Simulation summary

## baddeleyite-type hafnium(IV) oxide, Al substituting for Hf, net spin 2 μB at charge +1 and 1 μB at charge 0
DD-r2SCAN results
remark: the same atoms are lower as another defect
generalised configuration coordinate offset ΔQ between the +1 and 0 charge states: 3.05 amu^½ Å
largest atomic displacement between the +1 and 0 charge states: 0.13 Å

## alpha-gallium mononitride, Ge substituting for N, net spin 1 μB at charge 0 and 0 μB at charge -1
r2SCAN results
generalised configuration coordinate offset ΔQ between the 0 and -1 charge states: 1.57 amu^½ Å
largest atomic displacement between the 0 and -1 charge states: 0.08 Å

## diamond cubic elemental silicon, substitutional Au dopant paired with a substitutional In dopant, net spin 1 μB at charge +1 and 2 μB at charge 0
r2SCAN results
remark: the spin is unsure; depends on the cell's size
generalised configuration coordinate offset ΔQ between the +1 and 0 charge states: 0.94 amu^½ Å
largest atomic displacement between the +1 and 0 charge states: 0.05 Å

## beta-trisilicon tetranitride (space group P6$_3$/m, #176), Zn substituting for Si, net spin 1 μB at charge -1 and 0 μB at charge -2
DD-r2SCAN results
generalised configuration coordinate offset ΔQ between the -1 and -2 charge states: 1.18 amu^½ Å
largest atomic displacement between the -1 and -2 charge states: 0.10 Å

## alpha-quartz SiO2 (space group P3221), Ga on Si's site, net spin 2 μB at charge +1 and 1 μB at charge 0, in a metastable form at charge 0
HSE06 results
generalised configuration coordinate offset ΔQ between the +1 and 0 charge states: 2.31 amu^½ Å
largest atomic displacement between the +1 and 0 charge states: 0.17 Å

## 4H-SiC (space group P63mc), vacancy of C next to a vacancy of C, on the quasi-cubic site of C and the quasi-cubic site of C, net spin 0 μB at charge 0 and 1 μB at charge -1
r2SCAN results
generalised configuration coordinate offset ΔQ between the 0 and -1 charge states: 1.53 amu^½ Å
largest atomic displacement between the 0 and -1 charge states: 0.16 Å

## m-zirconium(IV) oxide, Al substituting for Zr, net spin 2 μB at charge +1 and 1 μB at charge 0
r2SCAN results
remark: the same atoms are lower as another defect
generalised configuration coordinate offset ΔQ between the +1 and 0 charge states: 1.92 amu^½ Å
largest atomic displacement between the +1 and 0 charge states: 0.14 Å